First-principles data

Calculations on Na2InAlSe4 (I-4) (on the lattice of Ag2InAlSe4) with HSE06 (remark: without LO-TO splitting) yield a top zone-centre optical mode of 377 cm-1.
Calculations on Rh2CuGa (Fm-3m) with PET-OMAD-S (machine-learned potential) (remark: without LO-TO splitting) yield a top zone-centre optical mode of 228 cm-1.
With HSE06, we obtain for SrBeSbH (P3m1) (uniaxial [0001] strain of +1.5%) (remark: without LO-TO splitting) a top zone-centre optical mode of 1489 cm-1.
With LDA, we obtain for Rb2Na2SeTe (P4mm) (remark: without LO-TO splitting) a top zone-centre optical mode of 199 cm-1.
Calculations on Be2ZnHgS4 (P-42m) (under biaxial strain of -0.5% in the (001) plane) with r²SCAN (remark: without LO-TO splitting) yield a top zone-centre optical mode of 541 cm-1.
With HSE06, we obtain for Cs2PdH3Cl (Amm2) (remark: without LO-TO splitting) a top zone-centre optical mode of 2014 cm-1.
With r²SCAN, we obtain for RbNaCdF6 (P312) (remark: doubtful: a missing or small moment may come from starting with too little spin, or none; without LO-TO splitting) a top zone-centre optical mode of 456 cm-1.
Calculations on MgCd3SeTe3 (P3m1) (uniaxial [11-20] strain of +0.75%) with r²SCAN (remark: without LO-TO splitting) yield a top zone-centre optical mode of 263 cm-1.
Calculations on AgIr7 (P4/mmm) with r²SCAN (remark: without LO-TO splitting) yield a top zone-centre optical mode of 204 cm-1.
Calculations on Ca3W2N6 (I4/mmm) (under biaxial strain of -3.6% in the (001) plane, other dimensions fixed) with r²SCAN (remark: without LO-TO splitting) yield a top zone-centre optical mode of 952 cm-1.
Calculations on CaGeSeO6 (P312) with HISS+SOC (remark: without LO-TO splitting) yield a top zone-centre optical mode of 796 cm-1.
Calculations on TaRu5 (P-62m) with PBEsol (remark: without LO-TO splitting) yield a top zone-centre optical mode of 226 cm-1.
With HSE06, we obtain for SrMgAgSn2 (I-4m2) (uniaxial [001] strain of +1.5%) (remark: without LO-TO splitting) a top zone-centre optical mode of 229 cm-1.
With r²SCAN, we obtain for LaAl2Si2 (P-3m1) (under biaxial strain of +2% in the (0001) plane) (remark: without LO-TO splitting) a top zone-centre optical mode of 346 cm-1.
Calculations on CdAlSbSe (R3m) (under biaxial strain of -3% in the (0001) plane, other dimensions fixed) with HSE06 (remark: without LO-TO splitting) yield a top zone-centre optical mode of 364 cm-1.
With r²SCAN, we obtain for Sr2Ir2AlSi (P4mm) (remark: without LO-TO splitting) a top zone-centre optical mode of 356 cm-1.
With r²SCAN, we obtain for YRhIn2 (Cmcm) (under biaxial strain of +0.8% in the (100) plane) (remark: without LO-TO splitting) a top zone-centre optical mode of 178 cm-1.
With r²SCAN, we obtain for CaYIr2Ga (Imm2) (remark: without LO-TO splitting) a top zone-centre optical mode of 230 cm-1.
With PBEsol, we obtain for Ba2RuGaO6 (Fm-3m) (remark: not the ground state; without LO-TO splitting) a top zone-centre optical mode of 731 cm-1.
Calculations on Ba2HfS2Se2 (I4/mmm) (+1.2% biaxial strain in the (001) plane) with PET-OMat-S (machine-learned potential) (remark: without LO-TO splitting) yield a top zone-centre optical mode of 300 cm-1.
Calculations on BeCdSi2As4 (I-4) (ε = -2.25% along [001], all other strain components zero) with HSE06 (remark: without LO-TO splitting) yield a top zone-centre optical mode of 492 cm-1.
Calculations on ScZr4Cd (Cmmm) with HSE06 (remark: doubtful: it relaxed to a cell whose proportions differ from the given one's by over 8%; without LO-TO splitting) yield a top zone-centre optical mode of 212 cm-1.
With PET-OMAD-S (machine-learned potential), we obtain for GaB2N2P (I-4m2) (remark: without LO-TO splitting) a top zone-centre optical mode of 862 cm-1.
With PET-OMat-S (machine-learned potential), we obtain for ordered Sn0.375Ge0.25Si0.375 (P3m1) (pressurized to 1 GPa) (remark: without LO-TO splitting) a top zone-centre optical mode of 362 cm-1.